- CrMgRbBr<sub>6</sub>(11-20) slab (No. 149), d<sub>slab</sub> = 13.3 Å: DFT-PBEsol surface energy γ 0.22 J/m^2
- CdPb<sub>2</sub>Se<sub>2</sub>Te (No. 71): DFT-PBEsol lowest optical-branch frequency at the BZ center (negative for an imaginary mode) 35.89 1/cm